First-principles data

monoclinic C8H6Se2 (P21/c, no. 14), on the lattice of C8H6S2 by rVV10 -> directionally averaged hole effective mass (harmonic mean) 2.499 m₀
Ti2Br5I (Amm2) by HSE06+D3 -> computed band-gap energy 1.6 eV
CaLaPt2Si4 (Amm2), on the lattice of CaLaNi2Si4 by hybrid DFT (HSE06) -> computed band-gap energy 0.0 eV
orthorhombic Pb2CdS3 (Amm2, no. 38) by hybrid DFT (HSE06) -> computed lowest direct bandgap 1.410 eV
rhombohedral Al8PAs5Sb2 (R3m, no. 160), -1% biaxial strain in the (11-20) plane by hybrid DFT (HSE06) -> computed band-gap energy 1.0 eV
rhombohedral ordered PbSi0.25Ge0.75 (R3m, no. 160) by SevenNet-l3i5 (machine-learned potential) (remark: doubtful: it relaxed to a cell whose proportions differ from the given one's by over 8%) -> lowest zone-centre optic mode frequency (negative when imaginary) 11.02 cm^-1
coesite (SiO2), -0.8% biaxial strain in the (010) plane by GW (G0W0@r2SCAN) -> computed band-gap energy 9.0 eV; vs measured: unstrained SiO2 (amorphous, fused silica): band gap = 9.0 eV (298 K)
monoclinic NaSbO2 (C2/c, no. 15) by MACE-MPA-0 (machine-learned potential) (remark: without LO-TO splitting) -> maximum zone-center phonon frequency (no LO-TO splitting) 560 cm^-1
Co5Ni2 (I4/mmm), at 2 GPa by optPBE-vdW -> magnetic moment 1.3 μB/atom
rhombohedral Ba2SrTa2O8 (R-3m, no. 166), on the lattice of Ba2SrV2O8 by DFT-PBEsol -> electron band mass 0.43 m₀
hexagonal ScTaNi4Ga2 (P-6m2, no. 187) by DFT (r2SCAN) -> DOS within ~0.2 eV of E_F 0.554 states/eV per atom
triclinic C6Al2Cl10N2S4 (P-1, no. 2), at 1 GPa by DD-r2SCANH -> computed lowest direct bandgap 2.383 eV
tetragonal Ir4Mg3Si (I4/mmm, no. 139), on the lattice of Ir4Zn3Si by DFT (r2SCAN) -> average distance from each atom to its closest neighbor 2.560 angstrom, avg. 1NN shell distance (Mg site) 2.726 angstrom
tetragonal Ba2GaNbO6 (P4/mmm, no. 123), -2.4% uniaxial strain along [100], other dimensions held by hybrid DFT (HSE06) -> average distance from each atom to its closest neighbor 2.113 angstrom, shortest Ba–X distance (X in the first shell) 2.699 angstrom, first-shell Ba bond distance (max.) 3.001 angstrom
Cu2HgGeS4 (Ama2) by DFT (r2SCAN) -> ΔH_f -0.3 eV atom⁻¹
AgGaSO (Pc), P1 order with 50% unlike pairs by DFT (r2SCAN) -> photon energy at which the absorption coefficient reaches 10 μm⁻¹ 2.545 eV, optical reflectivity at a wavelength of 589 nm 19.53 %, refractive index at a wavelength of 589 nm 2.570, refractive index at a wavelength of 193 nm 2.273, extinction coefficient at 193 nm 1.241